rev-vdW-DF2//r2SCAN+rVV10 predicts that the removal of one surface atom as SiCl(g) on Si0.5Ge0.5(100)-(2×1), with one Cl on each dimer atom (1.23 nm² cell) (remark: not checked against measurements; an upper bound; one random arrangement of the alloy) has a removal energy at the easiest site found, with any ligands taken from the surface of 4.82 eV. HSE06//r2SCAN+rVV10 gives the removal of one surface atom as AlF3(g) on α-Al2O3(0001) (initially bare) at a coverage of 15.3 HF/nm² (1.37 nm² slab cell) (remark: not checked against measurements; a rebuilt layer, which a real surface needn't reach; an upper bound) a removal energy at the easiest site found, with any ligands taken from the surface of 4.71 eV. r2SCAN+rVV10 gives the removal of one surface atom as HfF4(g) on hydroxylated monoclinic HfO2(001), with 7.6 bridging OH per nm², after adsorbing 3.8 HF per nm² (1.05 nm² cell) (remark: not checked against measurements; an upper bound) a removal energy at the easiest site found, with any ligands taken from the surface of 6.55 eV. r2SCAN+rVV10 gives the removal of one surface atom as Cu(g) on copper (111) surface, bare before adsorption, with 4.6 × 10¹⁴ N atoms/cm² adsorbed (0.66 nm² slab cell) (remark: not checked against measurements; a rebuilt layer, which a real surface needn't reach; an upper bound) a removal energy at the easiest site found, with any ligands taken from the surface of 4.71 eV. rev-vdW-DF2//r2SCAN+rVV10 gives the removal of one surface atom as SiBr2(g) on Br adsorbed on clean Si(100)-p(2×2) with tilted dimers, 3.4 atoms/nm² (1.18 nm² slab cell) (remark: not checked against measurements; an upper bound) a removal energy at the easiest site found, with any ligands taken from the surface of 4.87 eV. rev-vdW-DF2//r2SCAN+rVV10 predicts that the removal of one surface atom as SiF4(g) on (10-10)-oriented β-phase Si3N4 with 3 F in place of each of 1.5 N atoms per nm² of its originally bare surface (1.32 nm² slab cell) (remark: not checked against measurements; a rebuilt layer, which a real surface needn't reach; an upper bound) has a removal energy at the easiest site found, with any ligands taken from the surface of 9.58 eV. r2SCAN+rVV10 gives the removal of one surface atom as Al(g) on initially bare Al(100), after adsorbing 18.9 H per nm² (1.27 nm² cell) (remark: not checked against measurements; an upper bound) a removal energy at the easiest site found, with any ligands taken from the surface of 4.28 eV. rev-vdW-DF2//r2SCAN+rVV10 gives the removal of one surface atom as ZnCl2(g) on originally adsorbate-free amorphous InGaZnO4 following an uptake of 7.7 HCl per nm² (1.16 nm² slab cell) (remark: not checked against measurements; a rebuilt layer, which a real surface needn't reach; an upper bound; one patch of a glass that a learned potential made) a removal energy at the easiest site found, with any ligands taken from the surface of 1.80 eV. RPBE//r2SCAN+rVV10 predicts that the removal of one surface atom as CF2(g) on clean C(100)-(2×1) surface of diamond, with symmetric dimers, after uptake of 23.7 F atoms/nm² (1.01 nm² slab cell) (remark: not checked against measurements; a rebuilt layer, which a real surface needn't reach; an upper bound; r2SCAN+rVV10's magnetism here may be an artefact) has a removal energy at the easiest site found, with any ligands taken from the surface of 2.00 eV. HSE06//r2SCAN+rVV10 gives the removal of one surface atom as TiCl4(g) on initially clean rutile TiO2(110) with 2.6 O atoms per nm² each replaced by 2 Cl atoms (1.15 nm² slab cell) (remark: not checked against measurements; a rebuilt layer, which a real surface needn't reach; an upper bound; sensitive to the slab's thickness) a removal energy at the easiest site found, with any ligands taken from the surface of 2.95 eV. r2SCAN+rVV10 gives the removal of one surface atom as MoF6(g) on monolayer MoS2, after replacing 8.6 S per nm² by F (1.40 nm² cell) (remark: not checked against measurements; a rebuilt layer, which a real surface needn't reach; an upper bound) a removal energy at the easiest site found, with any ligands taken from the surface of 12.63 eV. r2SCAN+rVV10 gives the removal of one surface atom as NiCl2(g) on bare NiAl(110) following chlorine adsorption, 13.0 × 10¹⁴ cm⁻² Cl added (0.92 nm² slab cell) (remark: not checked against measurements; a rebuilt layer, which a real surface needn't reach; an upper bound; r2SCAN+rVV10's magnetism here may be an artefact) a removal energy at the easiest site found, with any ligands taken from the surface of 3.34 eV.